compound & system & method & remark & A$_{iso}$(¹⁷⁷Hf) [MHz] & axial part (A∥ − A$_{iso}$)/2 of the ¹⁷⁷Hf hyperfine tensor [MHz] \\
\hline
monoclinic HfO$_{2}$ & $\mathrm{N_{i}}$-$\mathrm{Nb_{Hf}}$, charge +1, spin 1/2, about C1 symmetry, nucleus: Hf with 6 O at 2.03 to 2.24 Å and 1 N at 2.21 Å, 2.21 Å from the atom with the most spin & DFT-HSE06 & hardly checked against measurements for such a metal; this charge is never the stable one; the isotropic part lacks core polarization & 7.47 & 1.44 \\